With r2SCAN+U, we obtain for monoclinic Cu₂GaAlO₂(AsO₄)₂ in P2₁ a mean Bader charge on copper atoms of 1.30 e, a mean Bader charge on gallium atoms of 2.00 e, a mean Bader charge on aluminum atoms of 2.58 e, a mean Bader charge on arsenic atoms of 2.88 e and a mean Bader charge on oxygen atoms of -1.29 e. With r2SCAN+rVV10, we obtain for In2Te2S in Imm2 a mean Bader charge on indium atoms of 0.96 e, a mean Bader charge on tellurium atoms of -0.52 e and a mean Bader charge on sulfur atoms of -0.87 e. With r2SCAN, we obtain for CuAu4 in C2/m a mean Bader charge on copper atoms of 0.40 e and a mean Bader charge on gold atoms of -0.10 e. With r2SCAN, we obtain for Ti5Cu in P-62m a mean Bader charge on titanium atoms of 0.29 e and a mean Bader charge on copper atoms of -1.44 e.